DFT results

HSE06 on r2SCAN geometries run on a-InGaZnO4 (cooling rate 3 K/ps), O atom (bonded to 3 In and 1 Zn at 2.07 to 2.25 Å), quenched structure 3, no defects (remark: such values missed their lab check; a learned potential made the glass) finished: ¹⁷O quadrupolar coupling constant C_Q = -1.94 MHz